Calculated properties

Crystal & Symmetry & Method & Result \\
\hline
Cs2Ba4CuZn4Ge4Si25 & P1 & r2SCAN meta-GGA & formation energy per atom -0.20 eV per atom \\
dehydroxylated pyrophyllite (Al2Si4O11) & - & the RPA on parting layers (on PBEsol's orbitals, with r2SCAN+D4's spacing and relaxation) & E_exf (RPA) 8.0 meV/Å^2 \\